With DFT (r2SCAN), we obtain for Cu diffusion along the coincidence interface of Rh(111) with N-terminated TiN(111) (matched at 16:13 surface cells, rotated by 13.9°, TiN strained by -0.4% and -0.4%) (remark: this method missed its lab check; an idealized interface) an activation energy for diffusion along [-101] (including any defect formation energy) of 1.99 eV, an activation energy for diffusion along [1-21] (including any defect formation energy) of 1.99 eV, a minimum activation energy over directions, referenced to bulk diffusion of -1.45 eV and a Qgb − Qv + E_seg (minimum over directions, E_seg < 0 for segregation) of -1.94 eV. With DFT (r2SCAN), we obtain for S diffusing along the Σ11 (113)[1-10] STGB of fcc Ir (remark: this method missed its lab check) an activation energy for diffusion along [1-10] (including any defect formation energy) of 2.38 eV, an activation energy for diffusion along [33-2] (including any defect formation energy) of 3.08 eV, a minimum activation energy over directions, referenced to bulk diffusion of -0.33 eV and a Qgb − Qv + E_seg (minimum over directions, E_seg < 0 for segregation) of -1.23 eV. With DFT (PBEsol), we obtain for Pt migration along the Σ5 (210)[001] symmetric tilt grain boundary in fcc Rh (remark: the same calculation in r2SCAN missed its lab check) an activation energy for diffusion along [001] (including any defect formation energy) of 2.56 eV, an activation energy for diffusion along [1-20] (including any defect formation energy) of 2.79 eV, a minimum activation energy over directions, referenced to bulk diffusion of -1.42 eV and a Qgb − Qv + E_seg (minimum over directions, E_seg < 0 for segregation) of -1.71 eV. With DFT (PBEsol), we obtain for intragranular diffusion of Ti in bulk Ru (remark: the same calculation in r2SCAN missed its lab check) an activation energy of diffusion, Ea, with any defect formation energy included of 5.33 eV. Calculations on intragranular diffusion of Ti in bulk Cu with r2SCAN+rVV10 (remark: the same calculation in r2SCAN missed its lab check) yield an activation energy of diffusion, Ea, with any defect formation energy included of 1.98 eV. With DFT (PBEsol), we obtain for W self-diffusion along the Σ9 (221)[1-10] symmetric tilt grain boundary in bcc W (remark: the same calculation in r2SCAN missed its lab check) an activation energy for diffusion along [1-10] (including any defect formation energy) of 1.57 eV and an activation energy for diffusion along [11-4] (including any defect formation energy) of 2.67 eV. With DFT (r2SCAN), we obtain for W diffusion along the Σ3 (110) twist grain boundary in bcc Mo (remark: this method missed its lab check) an activation energy for diffusion along [1-12] (including any defect formation energy) of 4.13 eV, an activation energy for diffusion along [1-1-1] (including any defect formation energy) of 3.91 eV, a minimum activation energy over directions, referenced to bulk diffusion of -0.80 eV and a Qgb − Qv + E_seg (minimum over directions, E_seg < 0 for segregation) of -0.79 eV.